- CaY4 (space group I4/m): r²SCAN+SOC electronic density of states near the Fermi level (within about 0.2 eV) 1.852 states/eV per atom
- Ca2Pd2Sn (space group Immm): WC electronic density of states near the Fermi level (within about 0.2 eV) 0.512 states/eV per atom
- TiMoN (space group Imma): PBEsol electronic density of states near the Fermi level (within about 0.2 eV) 0.609 states/eV per atom, shear modulus (VRH average) 112.6 GPa, Young's modulus E in the Hill approximation 290.8 GPa, ħω_p (directional average) 3.980 eV, ⟨ρλ⟩ (orientational average) 11.47 10⁻¹⁶ Ω m², Poisson's ratio ν_H in the Hill approximation 0.291
- orthorhombic C3 Hf1 Nb2 (space group Immm, #71): LDA electronic density of states near the Fermi level (within about 0.2 eV) 0.313 states/eV per atom
- hexagonal Cu1 Pb1 Sr1 (space group P6₃/mmc, #194): PBEsol electronic density of states near the Fermi level (within about 0.2 eV) 0.836 states/eV per atom
- orthorhombic Al1 As3 Ga3 N1 (space group Amm2, #38): HSE06 electronic density of states near the Fermi level (within about 0.2 eV) 0.051 states/eV per atom
- tetragonal Ge1 Ru4 Si1 (space group P4/mmm, #123), on the lattice of Pt4GeSi: PBEsol electronic density of states near the Fermi level (within about 0.2 eV) 1.445 states/eV per atom, ħω_p (directional average) 6.672 eV, intraband plasma frequency ω_p (E ∥ ab) 7.195 eV, c-axis Drude plasma frequency 5.479 eV, ⟨ρλ⟩ (orientational average) 5.166 10⁻¹⁶ Ω m², in-plane ρλ product 4.473 10⁻¹⁶ Ω m²
- tetragonal Cu1 Rh1 (space group P4mm, #99), on the lattice of PtCu: HSE12 electronic density of states near the Fermi level (within about 0.2 eV) 0.602 states/eV per atom
- CaPd2Sn (space group R-3m), +4.5% uniaxial strain along [1-100], other dimensions held: r2SCAN electronic density of states near the Fermi level (within about 0.2 eV) 0.485 states/eV per atom, average Fermi velocity 7.310 10⁵ m/s, energy relative to the unstrained structure 18.96 meV per atom, axial stress under uniaxial loading (tensile positive) 6.009 GPa
- trigonal Re3 Se4 Te2 (space group P3̄m1, #164): HSE06 electronic density of states near the Fermi level (within about 0.2 eV) 0.606 states/eV per atom
- rhombohedral Al3 Hf2 Pd1 (space group R3̄m, #166), on the lattice of Hf2NiAl3: OFR2 electronic density of states near the Fermi level (within about 0.2 eV) 0.815 states/eV per atom
- monoclinic Pt2 S1 Se3 (space group Cm, #8), at 2 GPa: MS-PBEl electronic density of states near the Fermi level (within about 0.2 eV) 0.155 states/eV per atom